Simulation summary

orthorhombic Ag3AsSe4 (Pmn2_1); G₀W₀@r²SCAN, with spin-orbit coupling where it matters, at 300 K; G0W0 electron density-of-states effective mass 0.16 m0
PbPo (Fm-3m); G₀W₀@r²SCAN, with spin-orbit coupling where it matters, at 300 K; G0W0 electron density-of-states effective mass 0.63 m0
chalcopyrite zinc silicon diphosphide (I-42d); G₀W₀@r²SCAN, with spin-orbit coupling where it matters, at 300 K; G0W0 electron density-of-states effective mass 0.46 m0
orthorhombic Ag2HgSiS4 (Pna2_1); G₀W₀@r²SCAN, with spin-orbit coupling where it matters, at 300 K; G0W0 electron density-of-states effective mass 0.21 m0
monoclinic In4SnTe7 (Pc), start: r²SCAN, carriers: electrons; G₀W₀@r²SCAN, with spin-orbit coupling where it matters, at 300 K; G0W0 electron density-of-states effective mass 0.40 m0